First-principles data

Task: estimate the DD-r2SCAN result for N on O's site next to Ti on In's site in bixbyite In2O3 (Ia-3) (in its lowest form at each charge) (remark: not checked against measurements).
Answer: relaxation volume (charge 0) -6.1 Å³, slope of the formation energy with tensile biaxial strain in the (001) plane (charge 0, minimum over orientations) 61 meV/%, slope of the formation energy with tensile biaxial strain in the (001) plane (charge 0, maximum over orientations) 76 meV/%, slope of the formation energy with tensile strain under uniaxial stress along [110] (charge 0, minimum over orientations) 18 meV/% and slope of the formation energy with tensile strain under uniaxial stress along [110] (charge 0, maximum over orientations) 30 meV/%

Q: What does r2SCAN give for Pt on Si's site next to Zn on Si's site in diamond cubic Si (Fd-3m) (in its lowest form at each charge)?
A: The relaxation volume (charge 0) is -1.7 Å³, the slope of the formation energy with tensile biaxial strain in the (001) plane (charge 0) is 13 meV/%, the slope of the formation energy with tensile strain under uniaxial stress along [110] (charge 0, minimum over orientations) is -10 meV/% and the slope of the formation energy with tensile strain under uniaxial stress along [110] (charge 0, maximum over orientations) is 22 meV/%.

Q: What does DD-r2SCAN give for substitutional Fe on the B site (Fe_{B}) in cubic BAs (in its lowest form at each charge) (remark: not checked against measurements)?
A: The relaxation volume (charge -1, Fermi level at the valence band top) is 14.9 Å³, the relaxation volume (charge -1, Fermi level at the conduction band bottom) is 15.9 Å³, the slope of the formation energy with tensile biaxial strain in the (001) plane (charge -1, Fermi level at the valence band top, minimum over orientations) is -219 meV/%, the slope of the formation energy with tensile biaxial strain in the (001) plane (charge -1, Fermi level at the valence band top, maximum over orientations) is -183 meV/%, the slope of the formation energy with tensile strain under uniaxial stress along [110] (charge -1, Fermi level at the valence band top, minimum over orientations) is -108 meV/% and the slope of the formation energy with tensile strain under uniaxial stress along [110] (charge -1, Fermi level at the valence band top, maximum over orientations) is -90 meV/%.

Task: estimate the HSE06 result for the Al vacancy adjacent to substitutional Hf on the Al site (V_{Al}–Hf_{Al}) in θ-Al2O3 (#12) (in the lowest form on its migration path) (remark: a rival form or path lies close; not checked against measurements).
Answer: relaxation volume (charge -2, Fermi level at the valence band top) 11.0 Å³ and relaxation volume (charge -2, Fermi level at the conduction band bottom) -3.6 Å³

Q: What does DD-r2SCAN give for substitutional Sn on the Hf site adjacent to substitutional Nb on the Hf site (Sn_{Hf}–Nb_{Hf}) in monoclinic HfO2 (in its lowest form at each charge) (remark: not checked against measurements)?
A: The relaxation volume (charge 0) is -1.0 Å³.

Q: What does HSEsol give for substitutional As on the Si site adjacent to substitutional Al on the Si site (As_{Si}–Al_{Si}) in quartz (SiO2) (#154) (in its lowest form at each charge) (remark: the pair may not be bound; not checked against measurements)?
A: The relaxation volume (charge -2, Fermi level at the valence band top) is 25.9 Å³, the relaxation volume (charge -2, Fermi level at the conduction band bottom) is -7.5 Å³, the slope of the formation energy with tensile biaxial strain in the (001) plane (charge -2, Fermi level at the valence band top) is -67 meV/%, the slope of the formation energy with tensile strain under uniaxial stress along [100] (charge -2, Fermi level at the valence band top, minimum over orientations) is -49 meV/% and the slope of the formation energy with tensile strain under uniaxial stress along [100] (charge -2, Fermi level at the valence band top, maximum over orientations) is -12 meV/%.

Q: What does r2SCAN give for Mg on Si's site next to S on C's site in 4H-SiC (P63mc) (in its lowest form at each charge) (remark: not checked against measurements)?
A: The relaxation volume (charge 0) is 15.6 Å³, the slope of the formation energy with tensile biaxial strain in the (001) plane (charge 0) is -491 meV/% and the slope of the formation energy with tensile strain under uniaxial stress along [100] (charge 0) is -197 meV/%.

Task: estimate the r2SCAN result for a H interstitial adjacent to substitutional Te on the As site (H_{i}–Te_{As}) in zinc-blende AlAs (in its lowest form at each charge) (remark: not checked against measurements).
Answer: relaxation volume (charge 0) 12.4 Å³, slope of the formation energy with tensile biaxial strain in the (001) plane (charge 0) -62 meV/% and slope of the formation energy with tensile strain under uniaxial stress along [110] (charge 0) -30 meV/%